| Formula | Symmetry | System | Method | Remark | Result |
|---|---|---|---|---|---|
| monoclinic HfO2 | P2_1/c, monoclinic | complex formed by Nb incorporated on the Hf sublattice and Mg incorporated on the Hf sublattice, charge 0, spin 1/2, about C1 symmetry, nucleus: O with 2 Hf at 2.00 to 2.01 Å and 1 Mg at 2.11 Å, 2.72 Å from the atom with the most spin | DD-PBE0 on HSE06 geometries | this charge is never the stable one | isotropic ¹⁷O hyperfine coupling a -6.63 MHz; axial ¹⁷O hyperfine coupling b (A∥ = a + 2b) -7.30 MHz; quadrupole coupling eQVzz/h of ¹⁷O 1.21 MHz; net spin on the atom (in its Voronoi cell) 0.041 electrons |
| α-Al2O3 | R-3c | Ga on Al's site next to Ge on Al's site, charge 0, spin 1/2, about C3 symmetry, nucleus: O with 2 Al at 1.84 to 1.85 Å, 1 Ga at 2.05 Å and 1 Ge at 2.12 Å, 2.12 Å from the atom with the most spin, mean of 3 alike | HSE06 hybrid DFT | this charge is never the stable one | isotropic ¹⁷O hyperfine coupling a -58.5 MHz; axial ¹⁷O hyperfine coupling b (A∥ = a + 2b) -10.5 MHz; quadrupole coupling eQVzz/h of ¹⁷O 2.38 MHz; field-gradient asymmetry η 0.42; net spin on the atom (in its Voronoi cell) 0.064 electrons; net s spin on the atom (in its PAW sphere) 0.007 electrons |